DFT results

Si(111), with one H on each top Si atom, etch step (*Si)GeBr3 → *SiBr + GeBr2(g) (GeBr2 leaving), 1.15 nm² cell | r2SCAN+rVV10 (remark: this method missed its lab check on barriers) | activation energy: 1.08 eV | reverse barrier from the adsorbed products: 0.67 eV
otherwise clean Si(001)-2×1, reaction GeH3* → GeH2* + H* (decomposition of an adsorbed fragment; the group's H moves to a surface Si atom that is three or more bonds from its site, and its Ge atom bonds to a surface Si atom that is two bonds from its site) at the two atoms of one dimer (Si-GeH3 and Ge-H), 2.36 nm² cell | r2SCAN+rVV10 (remark: this method missed its lab check on barriers; a bare dimer is flat rather than buckled in some state; a lower path may exist; a spin crossing wasn't calculated; a structure isn't fully relaxed; other bonds change too; the saddle covers only part of the step) | activation energy: 0.73 eV
amorphous SiO<sub>2</sub> with 4.1×10¹⁴ OH/cm², reaction O-H* + (O)2GaMe* → (O)3Ga* + CH4 (later ligand exchange; following O-H* + GaMe3 → O-GaMe2* + CH4 and then O-H* + O-GaMe2* → (O)2GaMe* + CH4; the grafted Ga is bonded to two O of the surface), in-plane supercell area 1.45 nm² | HSE06-D3(BJ)//r2SCAN+rVV10 (remark: r2SCAN+rVV10 missed its lab check on barriers; may be largely strain; one patch of a glass that a learned potential made) | activation energy: 2.39 eV | reverse barrier from the adsorbed products: 1.11 eV
amorphous HfO<sub>2</sub> with 6.7 OH per 100 Å² of surface, reaction O-H* + Hf(NEtMe)4 → O-Hf(NEtMe)3* + HNEtMe (Hf(NEtMe)4 = tetrakis(ethylmethylamido)hafnium) at a full inhibitor layer of bis(dimethylamino)dimethylsilane (bound by SiMe2(NMe2)2 + H* → SiC4H12N* + C2H7N; 1.7 per nm²), less one molecule per cell,, in-plane cell area 1.19 nm² | ωB97M-V//r2SCAN+rVV10 (remark: not checked against measurements; crowded by its periodic images; one patch of a glass that a learned potential made; other bonds change too) | surface reaction barrier starting from the adsorbed state: 0.08 eV
α-Al<sub>2</sub>O<sub>3</sub>(0001), hydroxylated, 15.3 bridging OH groups/nm², reaction O-AlCl2* + H2O → O-AlCl(OH)* + HCl (co-reactant's ligand exchange; following O-H* + AlCl3 → O-AlCl2* + HCl; the grafted Al is bonded to one O and two OH of the surface), in-plane supercell area 1.37 nm² | RPBE//r2SCAN+rVV10 (remark: r2SCAN+rVV10 missed its lab check on barriers; a lower path may exist; the products lie above the transition state; the saddle covers only part of the step) | barrier height referenced to the adsorbed state: 0.19 eV | apparent activation energy (TS relative to the separated reactants): 0.04 eV | energetic span δE, max(E<sub>j</sub> − E<sub>i</sub>) with state j after state i, desorption included: 0.36 eV
amorphous Si<sub>3</sub>N<sub>4</sub> film surface with NH<sub>2</sub> and NH site densities of 4.3 and 4.3 nm⁻², respectively, reaction MoOF4 → MoOF3* + F* (opening one of the surface's Si-N bonds), in-plane cell area 1.16 nm² | rev-vdW-DF2//r2SCAN+rVV10 (remark: r2SCAN+rVV10 missed its lab check on barriers; an electron probably moves on adsorption; its edge-sharing tetrahedra may be unusually reactive; one patch of a glass that a learned potential made; the slab has a lower form) | surface reaction barrier starting from the adsorbed state: 0.67 eV